Simulation summary

r2SCAN meta-GGA gives CoNi2Be2Si2 in R-3m a magnetic moment of 0.0 μ_B/atom.
r2SCAN meta-GGA gives Zr4BN3 in Pm-3m a magnetic moment of 0.0 μ_B/atom.
r2SCAN meta-GGA predicts that CuAlP4 in P41 has a magnetic moment of 0.0 μ_B/atom.
r2SCAN meta-GGA predicts that Li2GeO3 in Cmc21 has a magnetic moment of 0.0 μ_B/atom.